Simulation summary

| Compound | System | Theory | Remark | Mean energy of the S s level in the conduction band (above the valence band edge) [eV] | Bottom of the S s level in the conduction band (above the valence band edge) [eV] | Top of the S s level in the conduction band (above the valence band edge) [eV] | Filling of the S s level in the conduction band [%] | Share on S of the S s level in the conduction band [%] |
|---|---|---|---|---|---|---|---|---|
| 4H-SiC:S (P63mc, 1.56% of Si sites, [S] = 7.6×10²⁰ cm⁻³) | ordered neutral dopants, h site next to 4 C, undoped-host r2SCAN lattice, site symmetry Cs, no SOC | TASK on r²SCAN geometries | not checked against measurements; another form is close in energy, and other methods may prefer it | 2.95 | 2.76 | 3.10 | 0.0 | 29 |